Within r2SCAN, WSc2Ba3O9 (space group P-3m1) is found to have a strongest IR peak position of 228 cm-1, an IIR of the strongest band of 3873 km/mol, a total integrated IR intensity of 18978 km/mol and a highest infrared-active longitudinal optical mode frequency of 772 cm-1.

Sn2CaBaO6 (space group Pmn2_1) was studied in r2SCAN, where its strongest IR peak position equals 276 cm-1, its IIR of the strongest band equals 1003 km/mol, its total integrated IR intensity equals 7736 km/mol and its highest infrared-active longitudinal optical mode frequency equals 743 cm-1.

cesium hexafluorobromate(V) (space group R-3) was studied in r2SCAN, where its strongest IR peak position equals 484 cm-1, its IIR of the strongest band equals 1459 km/mol, its total integrated IR intensity equals 2435 km/mol and its highest infrared-active longitudinal optical mode frequency equals 589 cm-1.

Cu2Ba2S3 (space group C2/m) was studied in r2SCAN+rVV10 and r2SCAN, where its strongest IR peak position equals 210 cm-1, its IIR of the strongest band equals 427 km/mol, its total integrated IR intensity equals 1668 km/mol and its highest infrared-active longitudinal optical mode frequency equals 329 cm-1.

YNaP2S6 (space group P-1) was studied in r2SCAN, where its strongest IR peak position equals 604 cm-1, its IIR of the strongest band equals 958 km/mol, its total integrated IR intensity equals 2989 km/mol and its highest infrared-active longitudinal optical mode frequency equals 638 cm-1.

Sn2B2O5 (space group P1) was studied in r2SCAN, where its strongest IR peak position equals 955 cm-1, its IIR of the strongest band equals 963 km/mol, its total integrated IR intensity equals 9289 km/mol and its highest infrared-active longitudinal optical mode frequency equals 1379 cm-1.

In2O5P (space group P-1) was studied in r2SCAN, where its strongest IR peak position equals 1022 cm-1, its IIR of the strongest band equals 1143 km/mol, its total integrated IR intensity equals 6089 km/mol and its highest infrared-active longitudinal optical mode frequency equals 1128 cm-1.

InLaF6 (space group Fm-3m) was studied in r2SCAN, where its strongest IR peak position equals 459 cm-1, its IIR of the strongest band equals 1882 km/mol, its total integrated IR intensity equals 2498 km/mol and its highest infrared-active longitudinal optical mode frequency equals 563 cm-1.

Within r2SCAN, beta-erbium pyrosilicate is found to have a strongest IR peak position of 911 cm-1, an IIR of the strongest band of 2071 km/mol, a total integrated IR intensity of 8981 km/mol and a highest infrared-active longitudinal optical mode frequency of 1159 cm-1.

Within r2SCAN and HSE06, V2CuSrO7 (space group Pnma) is found to have a strongest IR peak position of 763 cm-1, an IIR of the strongest band of 3001 km/mol, a total integrated IR intensity of 8600 km/mol and a highest infrared-active longitudinal optical mode frequency of 1057 cm-1.

Within r2SCAN, NbTiBiO6 (space group P1) is found to have a strongest IR peak position of 531 cm-1, an IIR of the strongest band of 1671 km/mol, a total integrated IR intensity of 15592 km/mol and a highest infrared-active longitudinal optical mode frequency of 855 cm-1.

GaSiO3 (space group P-31m) was studied in r2SCAN, where its strongest IR peak position equals 624 cm-1, its IIR of the strongest band equals 2704 km/mol, its total integrated IR intensity equals 4229 km/mol and its highest infrared-active longitudinal optical mode frequency equals 942 cm-1.

Within r2SCAN+U and HSE06, YCrWO6 (space group Pna21) is found to have a strongest IR peak position of 608 cm-1, an IIR of the strongest band of 1490 km/mol, a total integrated IR intensity of 11173 km/mol and a highest infrared-active longitudinal optical mode frequency of 895 cm-1.

BiAgP2S6 (space group P-1) was studied in r2SCAN+rVV10 and r2SCAN, where its strongest IR peak position equals 545 cm-1, its IIR of the strongest band equals 861 km/mol, its total integrated IR intensity equals 4012 km/mol and its highest infrared-active longitudinal optical mode frequency equals 604 cm-1.

silver(I) cyanate (space group P2_1/m) was studied in r2SCAN+rVV10 and r2SCAN, where its strongest IR peak position equals 2237 cm-1, its IIR of the strongest band equals 2360 km/mol, its total integrated IR intensity equals 2599 km/mol and its highest infrared-active longitudinal optical mode frequency equals 2347 cm-1.

Within r2SCAN+rVV10 and r2SCAN, LaCaAsTe (space group R3m) is found to have a strongest IR peak position of 165 cm-1, an IIR of the strongest band of 812 km/mol, a total integrated IR intensity of 1422 km/mol and a highest infrared-active longitudinal optical mode frequency of 234 cm-1.

Within r2SCAN+rVV10 and r2SCAN, Ca3TeS2 (space group P-3m1) is found to have a strongest IR peak position of 212 cm-1, an IIR of the strongest band of 1499 km/mol, a total integrated IR intensity of 2407 km/mol and a highest infrared-active longitudinal optical mode frequency of 321 cm-1.

Sr4GeTe5 (space group I4) was studied in r2SCAN+rVV10 and r2SCAN, where its strongest IR peak position equals 39 cm-1, its IIR of the strongest band equals 656 km/mol, its total integrated IR intensity equals 2015 km/mol and its highest infrared-active longitudinal optical mode frequency equals 176 cm-1.

ZnCd2Se2S (space group Cmc2_1) was studied in r2SCAN+rVV10 and r2SCAN, where its strongest IR peak position equals 171 cm-1, its IIR of the strongest band equals 208 km/mol, its total integrated IR intensity equals 1239 km/mol and its highest infrared-active longitudinal optical mode frequency equals 322 cm-1.

Within r2SCAN, Mg2Ge3O8 (space group C2/m) is found to have a strongest IR peak position of 438 cm-1, an IIR of the strongest band of 2751 km/mol, a total integrated IR intensity of 8343 km/mol and a highest infrared-active longitudinal optical mode frequency of 782 cm-1.

Within r2SCAN+rVV10 and r2SCAN, KTbGeS4 (space group P21) is found to have a strongest IR peak position of 425 cm-1, an IIR of the strongest band of 259 km/mol, a total integrated IR intensity of 1838 km/mol and a highest infrared-active longitudinal optical mode frequency of 447 cm-1.

FeAlTeO6 (space group P-31c) was studied in r2SCAN+U and HSE06, where its strongest IR peak position equals 550 cm-1, its IIR of the strongest band equals 2683 km/mol, its total integrated IR intensity equals 8282 km/mol and its highest infrared-active longitudinal optical mode frequency equals 793 cm-1.

SnIn2CoO6 (space group R3) was studied in r2SCAN+U and HSE06, where its strongest IR peak position equals 443 cm-1, its IIR of the strongest band equals 2370 km/mol, its total integrated IR intensity equals 6624 km/mol and its highest infrared-active longitudinal optical mode frequency equals 651 cm-1.

Within r2SCAN+U and HSE06, WZnF6 (space group R-3) is found to have a strongest IR peak position of 506 cm-1, an IIR of the strongest band of 1064 km/mol, a total integrated IR intensity of 2340 km/mol and a highest infrared-active longitudinal optical mode frequency of 638 cm-1.